Task: estimate the SevenNet-l3i5+D3(BJ) (machine-learned potential) result for SrNb₂Se₆ [P3̄1m] (remark: without LO-TO splitting).
Answer: highest zone-center phonon frequency 253 cm-1

Task: estimate the PBEsol result for Cr₈Pt [I4/mmm] (remark: without LO-TO splitting).
Answer: highest zone-center phonon frequency 382 cm-1

Task: estimate the PET-OMat-S (machine-learned potential) result for Pb₃ZnSTe₃ [R3m] (remark: without LO-TO splitting).
Answer: highest zone-center phonon frequency 193 cm-1

Task: estimate the PBEsol result for BaCu2Ga2 [P4/nmm] (remark: without LO-TO splitting).
Answer: highest zone-center phonon frequency 199 cm-1

Task: estimate the PET-OMat-S (machine-learned potential) result for Zr₂InGe [P4/mmm] (remark: without LO-TO splitting).
Answer: highest zone-center phonon frequency 220 cm-1

Task: estimate the r2SCAN result for nickeline (nickel arsenide) [P6₃/mmc] (+1.5% biaxial strain in the (0001) plane) (remark: without LO-TO splitting).
Answer: highest zone-center phonon frequency 295 cm-1

Q: What does PET-MAD-S 1.6 (machine-learned potential) give for Mg4Sb2S [I4/mmm] (remark: without LO-TO splitting)?
A: The highest zone-center phonon frequency is 450 cm-1.

Task: estimate the PET-OMat-S (machine-learned potential) result for Ta3V2CN4 [P3m1] (remark: without LO-TO splitting).
Answer: highest zone-center phonon frequency 675 cm-1